Relaxed structures from a DFT study of Rh on Sn's site in SnO2 (P42/mnm)

They can include metastable forms and reference structures, such as a clean host or a free molecule. Learned potentials proposed many of the starting structures, and made any amorphous part.

A periodic cell (O80RhSn39, charge +1, net moment 2 μB), relaxed in HSE06:
120
Lattice="9.5091 -4.7546 -6.3757 -4.7546 -9.5091 6.3757 -9.5091 4.7546 -6.3757" pbc="T T T"
O 0.884 -0.883 -11.245
O 1.433 -3.271 -9.578
O -1.446 -1.449 -9.569
Sn 0 0 -9.567
O -3.267 1.436 -9.578
O -3.84 -5.694 -7.962
O -0.93 -3.842 -7.967
O 3.832 -3.829 -7.978
Sn -2.377 -2.378 -7.966
Sn 2.371 -2.377 -7.971
O -3.826 -0.922 -7.971
O 0.918 -0.92 -7.977
O -5.665 0.926 -7.974
O -3.381 -8.133 -6.376
O -1.49 -6.246 -6.376
O 3.299 -6.209 -6.376
Sn -0.008 -4.763 -6.376
Sn -4.758 -4.749 -6.376
Sn 4.745 -4.748 -6.376
O -3.299 -3.301 -6.376
O 1.45 -3.301 -6.376
O 6.204 -3.295 -6.376
O -6.21 -1.454 -6.376
O -1.452 -1.457 -6.376
Sn -4.749 -0.001 -6.376
Sn 0 0 -6.376
O -8.048 1.451 -6.376
O -3.293 1.456 -6.376
O -5.639 -8.625 -4.869
O -0.941 -8.596 -4.792
O 3.841 -8.585 -4.783
Sn -7.139 -7.125 -4.794
Sn -2.388 -7.142 -4.772
Sn 2.377 -7.131 -4.781
Sn 7.142 -7.122 -4.772
O -3.84 -5.694 -4.79
O 0.913 -5.678 -4.782
O 5.695 -5.667 -4.792
O -5.675 -3.835 -4.778
O -0.93 -3.842 -4.785
O 3.833 -3.829 -4.774
Sn -7.132 -2.377 -4.781
Sn -2.377 -2.378 -4.786
Sn 2.372 -2.377 -4.78
O -8.59 -0.919 -4.778
O -3.826 -0.922 -4.78
O 0.918 -0.92 -4.774
O -5.665 0.925 -4.778
Sn -7.125 2.371 -4.794
O -1.488 -10.944 -3.202
Sn -0.008 -9.504 -3.189
Sn 4.759 -9.509 -3.187
O -3.31 -8.059 -3.193
O 1.453 -8.053 -3.19
O 6.218 -8.051 -3.187
O -6.188 -6.237 -3.203
O -1.464 -6.211 -3.187
O 3.301 -6.21 -3.19
Sn -4.75 -4.755 -3.189
Sn -0.005 -4.753 -3.187
Sn 4.762 -4.759 -3.189
Sn -9.517 -4.749 -3.187
O -8.057 -3.299 -3.186
O -3.291 -3.297 -3.189
O 1.433 -3.271 -3.173
O -10.973 -1.457 -3.189
O -6.208 -1.455 -3.186
O -1.446 -1.449 -3.183
Sn -9.515 0.001 -3.189
Sn -4.747 -0.004 -3.187
Sn 0 0 -3.185
O -3.267 1.436 -3.174
Sn 2.37 -11.879 -1.582
O 0.91 -10.434 -1.598
O -5.674 -8.588 -1.602
O -0.929 -8.587 -1.596
O 3.835 -8.59 -1.598
Sn -7.127 -7.132 -1.596
Sn -2.378 -7.13 -1.59
Sn 2.377 -7.131 -1.595
O -8.588 -5.679 -1.602
O -3.825 -5.666 -1.591
O 0.919 -5.673 -1.598
O -10.45 -3.842 -1.584
O -5.668 -3.831 -1.594
O -0.915 -3.814 -1.586
Sn -11.897 -2.387 -1.604
Sn -7.132 -2.377 -1.595
Sn -2.368 -2.367 -1.604
Sn 2.384 -2.384 -1.582
O -8.596 -0.923 -1.593
O -3.814 -0.912 -1.584
O 0.884 -0.883 -1.507
O -1.463 -10.964 0
O 3.293 -10.959 0
Sn -0.006 -9.507 0
O -3.303 -8.052 0
O 1.455 -8.055 0
O -10.959 -6.213 0
O -6.205 -6.207 0
O -1.456 -6.207 0
Sn -9.5 -4.76 0
Sn 0.002 -4.76 0
Sn -4.748 -4.746 0
O -8.054 -3.3 0
O -3.265 -3.263 0
O -1.374 -1.375 0
Rh 0 0 0
O 0.909 -10.434 1.598
O -5.674 -8.588 1.601
O -0.929 -8.587 1.595
Sn -7.127 -7.132 1.595
Sn -2.378 -7.13 1.59
O -8.588 -5.679 1.602
O -3.825 -5.666 1.591
O -0.915 -3.814 1.586
O -1.488 -10.944 3.202
O -3.31 -8.059 3.192
O -6.188 -6.237 3.202
O -5.639 -8.625 4.869

A periodic cell (O80RhSn39, net moment 1 μB), relaxed in HSE06:
120
Lattice="9.5091 -4.7546 -6.3757 -4.7546 -9.5091 6.3757 -9.5091 4.7546 -6.3757" pbc="T T T"
O 0.899 -0.899 -11.202
O 1.438 -3.287 -9.57
O -1.453 -1.452 -9.554
Sn 0 0.001 -9.583
O -3.281 1.448 -9.567
O -3.835 -5.684 -7.965
O -0.935 -3.842 -7.966
O 3.826 -3.831 -7.973
Sn -2.384 -2.375 -7.968
Sn 2.367 -2.377 -7.97
O -3.839 -0.917 -7.967
O 0.918 -0.92 -7.975
O -5.68 0.934 -7.975
O -3.361 -8.117 -6.376
O -1.483 -6.245 -6.376
O 3.299 -6.208 -6.376
Sn -4.758 -4.753 -6.376
Sn -0.016 -4.767 -6.376
Sn 4.751 -4.747 -6.376
O -3.303 -3.299 -6.376
O 1.445 -3.304 -6.376
O 6.2 -3.29 -6.376
O -1.458 -1.456 -6.376
O -6.216 -1.448 -6.376
Sn -4.763 0.015 -6.376
Sn 0 0.001 -6.376
O -8.046 1.444 -6.376
O -3.294 1.461 -6.376
O -5.653 -8.608 -4.826
O -0.929 -8.598 -4.785
O 3.842 -8.583 -4.784
Sn -2.4 -7.159 -4.78
Sn -7.114 -7.146 -4.79
Sn 2.378 -7.131 -4.782
Sn 7.155 -7.103 -4.78
O -3.835 -5.684 -4.786
O 0.914 -5.679 -4.784
O 5.685 -5.664 -4.785
O -5.67 -3.828 -4.778
O -0.935 -3.842 -4.786
O 3.827 -3.831 -4.778
Sn -7.131 -2.376 -4.781
Sn -2.384 -2.375 -4.784
Sn 2.367 -2.377 -4.781
O -8.593 -0.925 -4.778
O -3.839 -0.917 -4.785
O 0.918 -0.92 -4.776
O -5.68 0.934 -4.777
Sn -7.148 2.393 -4.79
O -1.473 -10.956 -3.192
Sn 0.001 -9.514 -3.186
Sn 4.765 -9.506 -3.189
O -3.3 -8.056 -3.179
O 1.457 -8.056 -3.19
O 6.216 -8.045 -3.194
O -6.192 -6.221 -3.194
O -1.461 -6.217 -3.194
O 3.298 -6.206 -3.19
Sn -9.508 -4.76 -3.19
Sn -4.744 -4.751 -3.187
Sn -0.009 -4.756 -3.189
Sn 4.755 -4.748 -3.186
O -8.052 -3.301 -3.186
O -3.293 -3.291 -3.182
O 1.438 -3.287 -3.182
O -10.97 -1.462 -3.182
O -6.211 -1.452 -3.186
O -1.453 -1.452 -3.197
Sn -9.518 -0.002 -3.187
Sn -4.754 0.007 -3.19
Sn 0.001 0.001 -3.169
O -3.281 1.448 -3.184
Sn 2.395 -11.9 -1.586
O 0.927 -10.442 -1.599
O -5.671 -8.588 -1.6
O -0.915 -8.591 -1.591
O 3.84 -8.582 -1.598
Sn -7.12 -7.13 -1.595
Sn -2.37 -7.133 -1.592
Sn 2.378 -7.131 -1.595
O -8.58 -5.677 -1.598
O -3.819 -5.666 -1.59
O 0.916 -5.68 -1.598
O -10.438 -3.843 -1.591
O -5.668 -3.828 -1.592
O -0.919 -3.824 -1.59
Sn -11.909 -2.404 -1.596
Sn -7.131 -2.377 -1.594
Sn 2.361 -2.362 -1.586
Sn -2.354 -2.349 -1.596
O -8.595 -0.925 -1.592
O -3.825 -0.91 -1.591
O 0.899 -0.9 -1.55
O -1.46 -10.968 0
O 3.292 -10.952 0
Sn 0.009 -9.523 0
O -3.296 -8.052 0
O 1.462 -8.059 0
O -10.953 -6.218 0
O -6.198 -6.204 0
O -1.45 -6.208 0
Sn -9.504 -4.761 0
Sn 0.004 -4.754 0
Sn -4.738 -4.741 0
O -8.053 -3.3 0
O -3.27 -3.262 0
O -1.392 -1.391 0
Rh 0 0.001 0
O 0.926 -10.442 1.599
O -5.671 -8.588 1.599
O -0.915 -8.591 1.591
Sn -7.12 -7.13 1.594
Sn -2.37 -7.133 1.592
O -8.58 -5.677 1.597
O -3.819 -5.665 1.59
O -0.919 -3.824 1.59
O -1.473 -10.955 3.191
O -3.3 -8.056 3.178
O -6.192 -6.221 3.194
O -5.653 -8.608 4.826

A periodic cell (O80RhSn39, charge -1), relaxed in HSE06:
120
Lattice="9.5091 -4.7546 -6.3757 -4.7546 -9.5091 6.3757 -9.5091 4.7546 -6.3757" pbc="T T T"
O 0.91 -0.913 -11.167
O 1.445 -3.301 -9.563
O -1.462 -1.454 -9.551
Sn 0 0 -9.595
O -3.296 1.458 -9.56
O -3.828 -5.668 -7.973
O -0.932 -3.835 -7.968
O 3.821 -3.831 -7.969
Sn -2.388 -2.373 -7.972
Sn 2.365 -2.376 -7.971
O -3.848 -0.914 -7.964
O 0.917 -0.92 -7.973
O -5.692 0.938 -7.974
O -3.31 -8.068 -6.376
O -1.46 -6.225 -6.376
O 3.299 -6.208 -6.376
Sn -4.754 -4.759 -6.376
Sn -0.015 -4.762 -6.376
Sn 4.757 -4.748 -6.376
O -3.305 -3.296 -6.376
O 1.443 -3.301 -6.376
O 6.194 -3.285 -6.376
O -1.463 -1.454 -6.376
O -6.219 -1.446 -6.376
Sn -4.773 0.024 -6.376
Sn 0 0 -6.376
O -8.045 1.437 -6.376
O -3.296 1.461 -6.376
O -5.665 -8.595 -4.792
O -0.911 -8.595 -4.777
O 3.834 -8.586 -4.784
Sn -7.098 -7.161 -4.788
Sn -2.403 -7.165 -4.794
Sn 2.377 -7.131 -4.782
Sn 7.157 -7.098 -4.794
O -3.828 -5.668 -4.779
O 0.921 -5.676 -4.784
O 5.666 -5.667 -4.776
O -5.669 -3.823 -4.78
O -0.932 -3.835 -4.785
O 3.821 -3.831 -4.784
Sn -7.132 -2.377 -4.782
Sn -2.388 -2.373 -4.78
Sn 2.365 -2.376 -4.781
O -8.595 -0.931 -4.78
O -3.848 -0.914 -4.788
O 0.917 -0.92 -4.779
O -5.692 0.938 -4.778
Sn -7.165 2.407 -4.788
O -1.458 -10.966 -3.184
Sn 0.008 -9.522 -3.185
Sn 4.765 -9.503 -3.191
O -3.293 -8.054 -3.175
O 1.461 -8.057 -3.188
O 6.212 -8.041 -3.201
O -6.2 -6.207 -3.187
O -1.457 -6.221 -3.201
O 3.294 -6.205 -3.189
Sn -9.501 -4.767 -3.191
Sn -0.01 -4.759 -3.191
Sn -4.744 -4.749 -3.186
Sn 4.747 -4.741 -3.185
O -8.049 -3.303 -3.188
O -3.297 -3.287 -3.175
O 1.445 -3.301 -3.189
O -10.966 -1.467 -3.175
O -6.215 -1.451 -3.188
O -1.462 -1.454 -3.202
Sn -9.519 -0.005 -3.186
Sn -4.762 0.014 -3.191
Sn 0 0.001 -3.157
O -3.297 1.458 -3.192
Sn 2.411 -11.915 -1.588
O 0.937 -10.446 -1.598
O -5.671 -8.588 -1.597
O -0.907 -8.594 -1.589
O 3.841 -8.577 -1.596
Sn -7.119 -7.132 -1.595
Sn -2.366 -7.136 -1.596
Sn 2.377 -7.131 -1.594
O -8.576 -5.677 -1.593
O -3.822 -5.673 -1.592
O 0.914 -5.685 -1.596
O -10.421 -3.841 -1.6
O -5.675 -3.832 -1.592
O -0.926 -3.84 -1.597
Sn -11.912 -2.41 -1.582
Sn -7.132 -2.377 -1.594
Sn -2.352 -2.343 -1.582
Sn 2.344 -2.348 -1.588
O -8.588 -0.922 -1.592
O -3.843 -0.912 -1.6
O 0.91 -0.913 -1.585
O -1.458 -10.969 0
O 3.29 -10.945 0
Sn 0.018 -9.532 0
O -3.291 -8.054 0
O 1.464 -8.062 0
O -10.948 -6.223 0
O -6.197 -6.207 0
O -1.449 -6.212 0
Sn -9.512 -4.76 0
Sn -4.739 -4.746 0
Sn 0 -4.749 0
O -8.053 -3.3 0
O -3.295 -3.283 0
O -1.445 -1.44 0
Rh 0 0 0
O 0.937 -10.446 1.598
O -5.671 -8.588 1.597
O -0.907 -8.594 1.588
Sn -7.119 -7.132 1.595
Sn -2.366 -7.136 1.596
O -8.575 -5.677 1.592
O -3.822 -5.673 1.591
O -0.926 -3.84 1.596
O -1.458 -10.966 3.184
O -3.293 -8.054 3.174
O -6.2 -6.207 3.187
O -5.665 -8.595 4.791

A periodic cell (O80RhSn39, charge +1, net moment 2 μB), relaxed in DD-r2SCAN (24.3% exact exchange):
120
Lattice="9.4416 -4.7208 -6.343 -4.7208 -9.4416 6.343 -9.4416 4.7208 -6.343" pbc="T T T"
O 0.881 -0.881 -11.182
O 1.421 -3.251 -9.529
O -1.434 -1.438 -9.519
Sn 0 0 -9.516
O -3.246 1.423 -9.528
O -3.811 -5.657 -7.92
O -0.925 -3.814 -7.926
O 3.804 -3.801 -7.937
Sn -2.36 -2.361 -7.924
Sn 2.355 -2.361 -7.93
O -3.797 -0.917 -7.93
O 0.914 -0.916 -7.936
O -5.627 0.922 -7.933
O -3.359 -8.078 -6.343
O -1.477 -6.199 -6.343
O 3.278 -6.163 -6.343
Sn -4.724 -4.716 -6.343
Sn -0.008 -4.73 -6.343
Sn 4.711 -4.715 -6.343
O -3.278 -3.281 -6.343
O 1.438 -3.28 -6.343
O 6.16 -3.276 -6.343
O -6.164 -1.442 -6.343
O -1.439 -1.445 -6.343
Sn -4.716 -0.001 -6.343
Sn 0 0 -6.343
O -7.993 1.439 -6.343
O -3.271 1.444 -6.343
O -5.602 -8.561 -4.839
O -0.936 -8.533 -4.767
O 3.812 -8.522 -4.758
Sn -7.087 -7.076 -4.769
Sn 2.36 -7.081 -4.756
O -3.811 -5.657 -4.766
O 0.908 -5.64 -4.757
O 5.657 -5.629 -4.767
O -5.636 -3.807 -4.753
O -0.925 -3.814 -4.76
Sn -7.081 -2.36 -4.756
Sn -2.36 -2.361 -4.762
Sn 2.355 -2.361 -4.756
O -8.526 -0.914 -4.753
O -3.797 -0.917 -4.756
O -5.627 0.921 -4.753
Sn -7.075 2.355 -4.769
Sn -2.368 -7.089 -4.745
Sn 7.089 -7.073 -4.745
O 3.804 -3.801 -4.749
O 0.914 -0.916 -4.75
O -1.475 -10.865 -3.185
Sn -0.007 -9.437 -3.172
Sn 4.725 -9.443 -3.17
O -3.287 -8.003 -3.176
O 1.44 -7.998 -3.174
O 6.171 -7.998 -3.169
O -6.142 -6.191 -3.186
O -1.45 -6.165 -3.169
O 3.28 -6.164 -3.174
Sn -9.449 -4.717 -3.17
Sn -4.716 -4.722 -3.173
Sn -0.004 -4.719 -3.17
Sn 4.728 -4.725 -3.172
O -8.001 -3.278 -3.169
O -3.27 -3.277 -3.174
O 1.421 -3.251 -3.157
O -10.892 -1.444 -3.174
O -6.161 -1.443 -3.169
O -1.434 -1.438 -3.167
Sn -9.446 0.002 -3.173
Sn -4.713 -0.004 -3.17
Sn 0 0 -3.169
O -3.246 1.423 -3.157
Sn 2.355 -11.797 -1.574
O 0.906 -10.363 -1.59
O -5.635 -8.526 -1.593
O -0.923 -8.524 -1.587
O 3.805 -8.528 -1.589
Sn -7.076 -7.081 -1.587
Sn -2.361 -7.08 -1.581
Sn 2.36 -7.081 -1.586
O -8.525 -5.641 -1.594
O -3.795 -5.628 -1.583
O 0.916 -5.635 -1.589
O -10.378 -3.813 -1.575
O -5.629 -3.802 -1.585
O -0.91 -3.785 -1.577
Sn -11.81 -2.369 -1.598
Sn -7.081 -2.36 -1.586
Sn -2.352 -2.352 -1.598
Sn 2.366 -2.366 -1.574
O -8.533 -0.919 -1.585
O -3.785 -0.908 -1.575
O 0.881 -0.881 -1.504
O -1.45 -10.885 0
O 3.273 -10.881 0
Sn -0.005 -9.441 0
O -3.281 -7.997 0
O 1.443 -8 0
O -10.881 -6.166 0
O -6.159 -6.161 0
O -1.443 -6.161 0
Sn -9.432 -4.727 0
Sn -4.713 -4.712 0
Sn 0.003 -4.726 0
O -7.998 -3.278 0
O -3.244 -3.242 0
O -1.362 -1.364 0
Rh 0 0 0
O 0.906 -10.363 1.59
O -5.635 -8.526 1.593
O -0.923 -8.524 1.587
Sn -7.076 -7.081 1.587
Sn -2.361 -7.08 1.581
O -8.525 -5.641 1.594
O -3.795 -5.628 1.583
O -0.91 -3.785 1.577
O -1.475 -10.865 3.185
O -3.287 -8.003 3.176
O -6.142 -6.191 3.186
O -5.602 -8.561 4.839

A periodic cell (O80RhSn39, net moment 1 μB), relaxed in DD-r2SCAN (24.3% exact exchange):
120
Lattice="9.4416 -4.7208 -6.343 -4.7208 -9.4416 6.343 -9.4416 4.7208 -6.343" pbc="T T T"
O 0.896 -0.896 -11.14
O 1.426 -3.266 -9.52
O -1.442 -1.44 -9.505
Sn 0 0.001 -9.532
O -3.261 1.435 -9.518
O -3.806 -5.645 -7.924
O -0.93 -3.813 -7.925
O 3.797 -3.802 -7.932
Sn -2.367 -2.358 -7.926
Sn 2.35 -2.361 -7.929
O -3.81 -0.913 -7.925
O 0.912 -0.916 -7.934
O -5.642 0.928 -7.933
O -3.335 -8.056 -6.343
O -1.469 -6.197 -6.343
O 3.277 -6.163 -6.343
Sn -4.724 -4.72 -6.343
Sn -0.016 -4.734 -6.343
Sn 4.716 -4.714 -6.343
O -3.282 -3.278 -6.343
O 1.432 -3.283 -6.343
O 6.154 -3.27 -6.342
O -6.17 -1.437 -6.343
O -1.446 -1.444 -6.343
Sn -4.729 0.014 -6.343
Sn 0 0 -6.343
O -7.992 1.432 -6.343
O -3.273 1.448 -6.342
O -5.616 -8.544 -4.797
O -0.925 -8.535 -4.76
O 3.811 -8.521 -4.759
Sn -7.066 -7.094 -4.765
Sn -2.382 -7.107 -4.755
Sn 2.36 -7.081 -4.757
Sn 7.103 -7.055 -4.755
O -3.806 -5.645 -4.761
O 0.91 -5.641 -4.759
O 5.644 -5.627 -4.76
O -5.633 -3.8 -4.753
O -0.93 -3.813 -4.761
O 3.797 -3.802 -4.753
Sn -7.082 -2.36 -4.756
Sn -2.367 -2.359 -4.759
Sn 2.35 -2.361 -4.757
O -8.531 -0.921 -4.753
O -3.81 -0.913 -4.76
O 0.913 -0.916 -4.751
O -5.642 0.928 -4.752
Sn -7.097 2.374 -4.765
O -1.46 -10.877 -3.175
Sn 0 -9.447 -3.17
Sn 4.73 -9.439 -3.172
O -3.279 -8 -3.162
O 1.444 -8.001 -3.173
O 6.169 -7.991 -3.177
O -6.147 -6.175 -3.177
O -1.449 -6.171 -3.177
O 3.276 -6.161 -3.173
Sn -9.442 -4.726 -3.172
Sn -4.712 -4.718 -3.17
Sn -0.009 -4.723 -3.172
Sn 4.72 -4.715 -3.169
O -7.997 -3.28 -3.169
O -3.272 -3.27 -3.165
O 1.426 -3.266 -3.165
O -10.891 -1.45 -3.165
O -6.166 -1.44 -3.17
O -1.442 -1.441 -3.18
Sn -9.451 -0.002 -3.17
Sn -4.721 0.006 -3.173
Sn 0 0 -3.153
O -3.261 1.436 -3.167
Sn 2.376 -11.815 -1.577
O 0.92 -10.369 -1.59
O -5.634 -8.525 -1.59
O -0.912 -8.528 -1.582
O 3.809 -8.52 -1.589
Sn -7.071 -7.08 -1.585
Sn -2.354 -7.082 -1.583
Sn 2.36 -7.081 -1.586
O -8.518 -5.639 -1.589
O -3.792 -5.628 -1.581
O 0.911 -5.641 -1.589
O -10.366 -3.814 -1.582
O -5.631 -3.8 -1.583
O -0.915 -3.796 -1.581
Sn -11.824 -2.386 -1.587
Sn -7.081 -2.36 -1.586
Sn -2.339 -2.334 -1.587
Sn 2.345 -2.347 -1.577
O -8.532 -0.92 -1.584
O -3.797 -0.906 -1.582
O 0.895 -0.897 -1.545
O -1.448 -10.889 0
O 3.271 -10.873 0
Sn 0.008 -9.455 0
O -3.275 -7.997 0.001
O 1.448 -8.004 0
O -10.875 -6.171 0
O -6.153 -6.159 0.001
O -1.439 -6.163 0.001
Sn -9.437 -4.727 0
Sn -4.705 -4.708 0.001
Sn 0.003 -4.721 0.001
O -7.998 -3.279 0
O -3.252 -3.244 0
O -1.387 -1.385 0.001
Rh 0 0 0
O 0.92 -10.37 1.591
O -5.634 -8.525 1.591
O -0.912 -8.528 1.583
Sn -7.071 -7.08 1.587
Sn -2.354 -7.083 1.584
O -8.518 -5.639 1.59
O -3.792 -5.628 1.583
O -0.915 -3.796 1.582
O -1.46 -10.877 3.176
O -3.28 -8.001 3.163
O -6.147 -6.174 3.178
O -5.617 -8.545 4.798

A periodic cell (O80RhSn39, charge -1), relaxed in DD-r2SCAN (24.3% exact exchange):
120
Lattice="9.4416 -4.7208 -6.343 -4.7208 -9.4416 6.343 -9.4416 4.7208 -6.343" pbc="T T T"
O 0.908 -0.911 -11.104
O 1.435 -3.281 -9.513
O -1.45 -1.442 -9.501
Sn 0 0 -9.545
O -3.277 1.447 -9.51
O -3.799 -5.629 -7.932
O -0.927 -3.806 -7.926
O 3.792 -3.803 -7.927
Sn -2.371 -2.356 -7.93
Sn 2.348 -2.36 -7.93
O -3.818 -0.91 -7.923
O 0.912 -0.916 -7.931
O -5.653 0.931 -7.932
O -3.284 -8.008 -6.343
O -1.446 -6.177 -6.343
O 3.277 -6.163 -6.343
Sn -4.72 -4.726 -6.343
Sn -0.015 -4.728 -6.343
Sn 4.724 -4.716 -6.343
O -3.283 -3.275 -6.343
O 1.431 -3.28 -6.343
O 6.148 -3.264 -6.343
O -6.173 -1.435 -6.343
O -1.451 -1.442 -6.343
Sn -4.738 0.022 -6.343
Sn 0 0 -6.343
O -7.99 1.425 -6.343
O -3.275 1.448 -6.343
O -5.629 -8.53 -4.761
O -0.907 -8.532 -4.751
O 3.804 -8.524 -4.759
Sn -7.051 -7.107 -4.763
Sn -2.385 -7.113 -4.768
Sn 2.36 -7.081 -4.757
Sn 7.105 -7.049 -4.768
O -3.799 -5.629 -4.754
O 0.916 -5.638 -4.759
O 5.627 -5.63 -4.751
O -5.63 -3.794 -4.756
O -0.927 -3.806 -4.759
O 3.792 -3.803 -4.759
Sn -7.081 -2.36 -4.757
Sn -2.371 -2.356 -4.755
Sn 2.348 -2.36 -4.756
O -8.533 -0.926 -4.755
O -3.818 -0.91 -4.762
O 0.912 -0.916 -4.754
O -5.653 0.931 -4.753
Sn -7.112 2.387 -4.763
O -1.444 -10.888 -3.167
Sn 0.008 -9.454 -3.168
Sn 4.73 -9.436 -3.174
O -3.271 -7.999 -3.158
O 1.448 -8.002 -3.171
O 6.165 -7.987 -3.183
O -6.156 -6.16 -3.17
O -1.445 -6.175 -3.183
O 3.272 -6.16 -3.171
Sn -9.434 -4.733 -3.174
Sn -4.712 -4.715 -3.169
Sn -0.01 -4.726 -3.174
Sn 4.713 -4.708 -3.168
O -7.994 -3.281 -3.171
O -3.276 -3.266 -3.159
O 1.435 -3.281 -3.172
O -10.887 -1.454 -3.159
O -6.169 -1.439 -3.171
O -1.45 -1.442 -3.185
Sn -9.451 -0.005 -3.169
Sn -4.729 0.013 -3.174
O -3.277 1.447 -3.175
Sn 0 0 -3.141
Sn 2.391 -11.828 -1.58
O 0.932 -10.372 -1.589
O -5.633 -8.525 -1.588
O -0.903 -8.531 -1.58
O 3.811 -8.515 -1.587
Sn -7.07 -7.081 -1.587
Sn -2.35 -7.085 -1.587
Sn 2.36 -7.081 -1.585
O -8.513 -5.638 -1.584
O -3.795 -5.635 -1.583
O 0.909 -5.647 -1.587
O -10.348 -3.811 -1.592
O -5.638 -3.803 -1.584
O -0.922 -3.812 -1.589
Sn -11.826 -2.392 -1.574
Sn -7.081 -2.36 -1.585
Sn -2.336 -2.328 -1.574
Sn 2.33 -2.334 -1.58
O -8.525 -0.917 -1.584
O -3.815 -0.909 -1.592
O 0.908 -0.911 -1.581
O -1.446 -10.889 0
O 3.269 -10.866 0
Sn 0.017 -9.463 0
O -3.27 -7.999 0
O 1.451 -8.006 0
O -10.869 -6.177 0
O -6.153 -6.161 0
O -1.438 -6.167 0
Sn -9.445 -4.725 0
Sn -4.707 -4.713 0
Sn -0.001 -4.715 0
O -7.998 -3.278 0
O -3.275 -3.264 0
O -1.437 -1.433 0
Rh 0 0 0
O 0.932 -10.372 1.59
O -5.633 -8.525 1.589
O -0.903 -8.531 1.581
Sn -7.07 -7.081 1.587
Sn -2.35 -7.085 1.588
O -8.513 -5.638 1.584
O -3.795 -5.635 1.584
O -0.922 -3.812 1.589
O -1.444 -10.888 3.168
O -3.271 -7.999 3.158
O -6.156 -6.16 3.171
O -5.629 -8.53 4.761

A periodic cell (O80RhSn39, charge +1, net moment 2 μB), relaxed in r2SCAN:
120
Lattice="9.5192 -4.7596 -6.4013 -4.7596 -9.5192 6.4013 -9.5192 4.7596 -6.4013" pbc="T T T"
O 0.891 -0.89 -11.278
O 1.434 -3.277 -9.615
O -1.447 -1.452 -9.606
Sn 0 0 -9.602
O -3.272 1.436 -9.615
O -3.843 -5.7 -7.993
O -0.932 -3.845 -7.999
O 3.836 -3.833 -8.01
Sn -2.379 -2.381 -7.997
Sn 2.375 -2.38 -8.003
O -3.83 -0.925 -8.003
O 0.921 -0.922 -8.007
O -5.672 0.928 -8.006
O -3.375 -8.133 -6.401
O -1.486 -6.248 -6.401
O 3.304 -6.215 -6.401
Sn -4.763 -4.754 -6.401
Sn -0.006 -4.767 -6.401
Sn 4.749 -4.754 -6.401
O -3.304 -3.306 -6.401
O 1.452 -3.306 -6.401
O 6.21 -3.301 -6.401
O -6.216 -1.455 -6.401
O -1.452 -1.458 -6.401
Sn -4.754 -0.002 -6.401
Sn 0 0 -6.401
O -8.057 1.451 -6.401
O -3.298 1.456 -6.401
O -5.651 -8.629 -4.877
O -0.942 -8.604 -4.811
O 3.844 -8.594 -4.801
Sn -7.147 -7.133 -4.812
Sn -2.387 -7.147 -4.79
Sn 2.38 -7.139 -4.8
Sn 7.147 -7.132 -4.79
O -3.843 -5.7 -4.809
O 0.916 -5.685 -4.801
O 5.701 -5.675 -4.811
O -5.682 -3.839 -4.797
O -0.932 -3.845 -4.804
O 3.836 -3.833 -4.793
Sn -7.139 -2.38 -4.8
Sn -2.379 -2.381 -4.805
Sn 2.375 -2.38 -4.8
O -8.597 -0.921 -4.797
O -3.83 -0.924 -4.799
O 0.921 -0.922 -4.795
O -5.672 0.927 -4.797
Sn -7.132 2.373 -4.812
O -1.487 -10.955 -3.214
Sn -0.007 -9.514 -3.201
Sn 4.764 -9.521 -3.199
O -3.312 -8.067 -3.205
O 1.453 -8.063 -3.203
O 6.222 -8.062 -3.199
O -6.194 -6.242 -3.214
O -1.463 -6.216 -3.199
O 3.306 -6.216 -3.203
Sn -9.526 -4.755 -3.2
Sn -4.756 -4.761 -3.202
Sn -0.004 -4.758 -3.199
Sn 4.767 -4.764 -3.201
O -8.066 -3.304 -3.198
O -3.297 -3.303 -3.202
O 1.434 -3.277 -3.187
O -10.982 -1.457 -3.202
O -6.213 -1.456 -3.198
O -1.447 -1.452 -3.196
Sn -9.523 0.001 -3.202
Sn -4.752 -0.005 -3.2
Sn 0 0 -3.2
O -3.273 1.436 -3.187
Sn 2.373 -11.893 -1.589
O 0.912 -10.446 -1.604
O -5.681 -8.597 -1.606
O -0.93 -8.595 -1.602
O 3.837 -8.598 -1.604
Sn -7.135 -7.14 -1.601
Sn -2.38 -7.138 -1.596
Sn 2.38 -7.139 -1.601
O -8.595 -5.686 -1.608
O -3.828 -5.674 -1.597
O 0.923 -5.681 -1.604
O -10.461 -3.845 -1.59
O -5.676 -3.834 -1.6
O -0.917 -3.819 -1.592
Sn -11.906 -2.387 -1.611
Sn -7.139 -2.38 -1.601
Sn -2.372 -2.373 -1.611
Sn 2.387 -2.386 -1.589
O -8.603 -0.925 -1.6
O -3.818 -0.915 -1.59
O 0.891 -0.89 -1.524
O -1.461 -10.976 0
O 3.298 -10.97 0
Sn -0.005 -9.518 0
O -3.307 -8.061 0
O 1.456 -8.065 0
O -10.969 -6.218 0
O -6.211 -6.213 0
O -1.456 -6.213 0
Sn -9.509 -4.765 0
Sn -4.753 -4.752 0
Sn 0.004 -4.765 0
O -8.063 -3.304 0
O -3.273 -3.271 0
O -1.384 -1.386 0
Rh 0 0 0
O 0.912 -10.447 1.605
O -5.681 -8.597 1.606
O -0.93 -8.595 1.602
Sn -7.135 -7.14 1.602
Sn -2.38 -7.138 1.596
O -8.595 -5.686 1.609
O -3.828 -5.674 1.598
O -0.917 -3.819 1.592
O -1.487 -10.955 3.214
O -3.312 -8.067 3.205
O -6.194 -6.242 3.214
O -5.651 -8.629 4.877
